Calculated properties

[PBEsol] Zr2MnIn in P4/mmm, at 7.5 GPa: density of states within about 0.2 eV of the Fermi level = 0.929 states/eV per atom, mean Fermi velocity = 3.672 10⁵ m/s, spin polarisation near the Fermi level = -3.09 %, largest spin moment on one atom = 3.057 μB
[WC] Lu3PbC in Pm-3m, on the lattice of Lu3SnC: density of states within about 0.2 eV of the Fermi level = 0.432 states/eV per atom
[PBEsol] Ti2FeTe4 in #12, in the unit cell of FeCr2Te4: density of states within about 0.2 eV of the Fermi level = 0.716 states/eV per atom, spin polarisation near the Fermi level = -5.10 %, largest spin moment on one atom = 1.005 μB
[LAK] Rh3Mn2In in #123, uniaxial strain ε = -0.8% along [001]: density of states within about 0.2 eV of the Fermi level = 0.620 states/eV per atom, spin polarisation near the Fermi level = 39.54 %, largest spin moment on one atom = 3.998 μB, energy relative to the unstrained cell = 0.619 meV/atom, uniaxial stress, positive in tension = -1.368 GPa